Ni at the Σ7 (321)[-111] symmetric tilt grain boundary in fcc Rh (substituting for Rh, 3.7 solute atoms per nm²) was studied in r²SCAN (remark: the functionals differ on the solute's moment), where its moment on the Ni solute atom equals 0.61 μB.